First-principles data

With r²SCAN, we obtain for ClNa₄ (R3̄m, No. 166) a logarithmic average phonon frequency ω_log in r2SCAN of 9.5 meV and an electron–phonon coupling constant times mean square phonon energy in r2SCAN of 38 meV². With r²SCAN, with independent particles, we obtain for InGa3Bi3As (R3m) an extinction coefficient κ of the film at a wavelength of 365 nm of 2.63 and a thin-film refractive index (n) at λ = 365 nm of 3.77. With Meep, on r²SCAN with the gap of HSE06, we obtain for FeHfTe (F4̄3m, No. 216) a wire-grid polarizer extinction ratio at 365 nm of 51.4 dB and a transmission of the wire grid at 365 nm of 52 %. With r²SCAN, we obtain for As₂Cd (Pna2₁, No. 33) a formation enthalpy of -0.1 eV/atom. In the lab, As2Cd (I4122) shows a formation enthalpy of -18 kJ/mol, or -0.0622 eV/atom. With r²SCAN+rVV10, we obtain for CdI₆Sn₂ (C2/m, No. 12) a V/N of 36 Å³/atom. Calculations on IrO₆Y₂ (P2₁/c, No. 14) with r²SCAN yield a V/N of 13 Å³/atom. With r²SCAN+rVV10, we obtain for Pd₂SbSc (Fm3̄m, No. 225) a V/N of 17 Å³/atom. With r²SCAN, we obtain for In₃S₄ (Fd3̄m, No. 227) a formation enthalpy of -0.7 eV/atom. Calculations on ordered Sn₀.₅Ge₀.₅Te (R3m, No. 160) with phonons at Γ and the response to a field (r²SCAN) yield an AMSET input static dielectric constant ε0 of 79.6 and an effective energy of the polar optical phonons of 17 meV. With HSE06, we obtain for Ga₂H₆Sr (Pa3̄, No. 205) a formation enthalpy of -0.2 eV/atom. Calculations on Rb3C6F2 (P-3m1) with r²SCAN yield a reflectivity difference ΔR between polarisations at λ = 633 nm of 78 points, a mean imaginary relative permittivity ε″ due to interband transitions in the 800–2500 nm range of 0.3, an average 700–1350 nm optical absorption per particle volume for a small spherical nanoparticle in water of 43.6 μm² per μm³ and an average 400–700 nm optical absorption per particle volume for a small spherical nanoparticle in water of 8.8 μm² per μm³. Calculations on HfN₃Ta (R3̄, No. 148) with HSE06+D3 yield a calculated band-gap energy of 2.8 eV.